Calculated properties

Crystal & System & Method & Remark & Result \\
\hline
step Al(CH$_3$)$_2$Cl* + ZrCl$_4$* → Al(CH$_3$)$_2$Cl$_2$* + ZrCl$_3$* on ZrAl$_3$(110) (D0_23 structure, Al-terminated) & - & RPBE//rev-vdW-DF2 & this method puts whole depositions too far uphill & reaction energy with each species adsorbed separately 0.50 eV \\
gaseous Ni(CO)3(NCMe) & name: (acetonitrile)tricarbonylnickel & binary-encounter-Bethe (BEB) theory on G0W0 levels//ωB97X-D3(BJ) & not checked against measurements & σ$_{max}$ (total electron-impact ionization) 20.3 Å²; electron energy E$_{max}$ at peak ionization cross section 95 eV \\
amorphous HfO2 with 6.7 OH per nm² & Cl atom (bonded to W, and to Hf of the surface) of intact adsorbed WCl6, coverage 0.84 per nm² & PBEsol ΔSCF on r²SCAN+rVV10 geometries & not checked against measurements; one small patch, and a learned potential made the glass; at best metastable, as a reacted form is lower; a bond of the surface opens & Cl 2p3/2 XPS chemical shift referenced to the Cl atom bonded to W in the free WCl$_6$ molecule -3.19 eV \\
6-layer stack of BN in Ab Bc Ca Ab Bc Ab stacking & stacking notation starts at the bottom, capitals mark anions & r²SCAN+rVV10 & not checked against measurements & share of the VBM partial charge density in layer 6 from the bottom 0.00 %; E$_{CBM}$(M) − E$_{vac}$ (top side) -1.226 eV; CBM weight on layer 1 from the bottom 1 %; CBM weight on layer 2 from the bottom 5 %; CBM weight on layer 3 from the bottom 17 %; CBM weight on layer 4 from the bottom 31 % \\